compound & system & functional & remark & net Ni loading per cycle at T = 300 °C [atoms/nm²] & net Si loading per cycle at T = 300 °C [atoms/nm²] \\
\hline
thermal ALD of NiSi on Ni/Si-terminated NiSi(010) (axes b < a < c) from NiCp(NO), then Si2Cl6, then H2 & doses: 10 Pa for 2 s then 100 Pa for 10 s then 100 Pa for 10 s, with 5 s purges & a mean-field microkinetic model on r2SCAN+rVV10//rev-vdW-DF2 (worse than guessing on published processes) & this model missed its lab check; growth from the precursor alone may be false; the model has no sink for the precursor's carbon, so any that stays limits growth; saturation is unsure, as dense layers rebuild the surface; no growth of NiSi, with solid SiO2 favoured; that may be false, as this functional puts deposition too far uphill; not yet steady & 0.041 & 0.046 \\